freestanding HfO₂ thin film with (111) surfaces and 5 cation layers derived from the cubic P-43m structure, in-plane lattice relaxed, with areas as cut, bare, held to its symmetry
functional: one-shot HSE06 on r²SCAN+rVV10 orbitals and geometries
remark: not checked against measurements; keeps its phase only while its symmetry is held; the k-mesh can miss a band edge
E_vac − E_VBM at the surface with the higher E_vac: 8.30 eV
ionization energy of the surface with the lower vacuum level: 7.71 eV
higher-vacuum-level-side electron affinity: 2.48 eV
EEA on the low-vacuum-level side of the slab: 1.89 eV
calculated energy gap (counting any surface states): 5.82 eV

a free-standing (001) film of 7 cation layers cut from tetragonal (P42/nmc) Hf0.5Zr0.5O2, indexed on a 3.6 × 3.6 × 5.2 Å cell, Hf and Zr in alternate planes, bare
functional: r²SCAN+rVV10
remark: the same calculation in HSE06 missed its lab check; the k-mesh can miss a band edge
ionisation energy from the bulk band edge (mean of both faces): 8.25 eV

a free-standing (101) film of 8 cation layers cut from tetragonal (P42/nmc) ZrO2, indexed on a 3.6 × 3.6 × 5.2 Å cell, bare
functional: one-shot HSE06 on r²SCAN+rVV10 orbitals and geometries
remark: not checked against measurements; the k-mesh can miss a band edge
E_vac − E_VBM averaged over both surfaces: 7.88 eV
Eea averaged over the two sides: 2.45 eV
calculated energy gap (counting any surface states): 5.43 eV